First-principles data

Pt2GeSi (Pmn21), (100) surface, 5.4 Å film by GGA-PBE (remark: doubtful: it includes the strain energy of another functional's geometry) -> surface energy σ 1.40 J m⁻²
α-Li2O (111), thickness t = 13.4 Å by GGA-PBE -> surface energy σ 0.53 J m⁻²
Na2 O3 Te1 (100) (Pma2), thickness t = 15.9 Å by PET-OMAD-S (machine-learned potential) -> surface energy σ 0.39 J m⁻²
Fe1 Ni1 (110) (P4/nmm), thickness t = 7.0 Å by EAM (force field) -> surface energy σ 1.83 J m⁻²
TiO2(B) (C2/m), (100)-oriented surface, thickness t = 11.7 Å by DFT-LDA (remark: doubtful: it includes the strain energy of another functional's geometry) -> surface energy σ 0.96 J m⁻² [experimental value: TiO2 (rutile, P42/mnm): mean surface energy 2.2 J/m² (anhydrous surface)]
SiO2 (Pna21), (010) surface, 10.6 Å film by GGA-PBE (remark: doubtful: it includes the strain energy of another functional's geometry) -> surface energy σ 1.94 J m⁻² [experimental value: SiO2 (amorphous): mean surface energy 0.259 J/m² (296 K, surface enthalpy, dried precipitated silica gel, heat of solution calorimetry)]
N6 Nb5 Ta1 (10-10) (P-62m), thickness t = 4.4 Å by GGA-PBE -> surface energy σ 2.87 J m⁻²
zinc-blende AlAs (F-43m), (110) surface, 12.2 Å film by BLYP (remark: doubtful: it includes the strain energy of another functional's geometry) -> surface energy σ 0.60 J m⁻²
Al6 As3 P2 Sb1 (010) (Cm), thickness t = 6.1 Å by PW91 (remark: doubtful: it includes the strain energy of another functional's geometry) -> surface energy σ 0.73 J m⁻²
quartz-type GeO2 (0001), thickness t = 9.6 Å by DFT-LDA (remark: doubtful: it includes the strain energy of another functional's geometry) -> surface energy σ 0.52 J m⁻²
B32 LiCd (111), thickness t = 3.8 Å by LDA (VWN) (remark: doubtful: it includes the strain energy of another functional's geometry) -> surface energy σ 1.16 J m⁻²
ordered AlP0.2As0.6Sb0.2 (010) (Cm), thickness t = 8.1 Å by GGA-PBEsol -> surface energy σ 0.77 J m⁻²
marcasite-type RuTe2 (010), thickness t = 6.4 Å by GGA-PBE (remark: doubtful: it includes the strain energy of another functional's geometry) -> surface energy σ 0.90 J m⁻²
trigonal LiNbO3 (11-20), thickness t = 5.2 Å by GGA-PBE -> surface energy σ 0.83 J m⁻²
HfZrSi2 (Pmc21), (010) surface, 15.9 Å film by PW91 (remark: doubtful: it includes the strain energy of another functional's geometry) -> surface energy σ 2.24 J m⁻²
Cu1 Ta1 (10-10) (R-3m), thickness t = 4.0 Å by GGA-PBE (remark: doubtful: it includes the strain energy of another functional's geometry) -> surface energy σ 2.00 J m⁻²
rock salt TiN (001) (Fm-3m), thickness t = 8.4 Å by GGA-PBE (remark: doubtful: it includes the strain energy of another functional's geometry) -> surface energy σ 1.23 J m⁻²
C6 Hf5 Ti1 (100) (C2/m), thickness t = 4.8 Å by GGA-PBEsol -> surface energy σ 3.95 J m⁻²
beta-InGaO3 (001), thickness t = 17.7 Å by r²SCAN -> surface energy σ 1.60 J m⁻²
ordered CGe0.5Si2.5 (010) (Cm), thickness t = 3.5 Å by GGA-PBE -> surface energy σ 0.93 J m⁻²
CoNiSi4 (P4/mmm), (101) surface, 12.3 Å film by DFT-LDA -> surface energy σ 1.67 J m⁻²
gamma-Ni (111), thickness t = 13.8 Å by EAM (force field) -> surface energy σ 1.44 J m⁻² [experimental value: Ni (Fm-3m): mean surface energy 2.385 J/m² (high temperature, printed temperature unit doubtful)]
Ag1 Ga1 O2 (11-20) (P3m1), thickness t = 4.6 Å by GGA-PBE (remark: doubtful: it includes the strain energy of another functional's geometry) -> surface energy σ 0.15 J m⁻²
NbCd3 (Pm-3m), (111) surface, 4.9 Å film by BLYP (remark: doubtful: it includes the strain energy of another functional's geometry) -> surface energy σ 0.70 J m⁻²